Calculations on Sn$_3$NaK$_3$Se$_8$ (#125) with DFT-HSE06 yield an electronic permittivity of 5.04, a refractive index of 2.24, a birefringence of 0.186, a reflectance below the gap of 0.147 and an electronic polarisability of 61.6 Å³ per formula unit.
With r²SCAN+U, we obtain for Mn2Ge3O8 (C2/m) an energy above hull of 4 meV/atom and a density of 5.43 g/cm³.